DFT results

cuprite (Cu₂O), chlorine–sodium defect pair (Cl(O)–Na(Cu)), charge +1, atom: Cu with 2 O at 1.98 to 1.99 Å and 4 Cu at 2.38 to 2.58 Å, 2.6 Å from the defect / HSE06 ΔSCF on r²SCAN geometries (remark: such values missed their lab check, which had only other elements) / core-level Cu 2p binding-energy shift (relative to the perfect crystal): 0.33 eV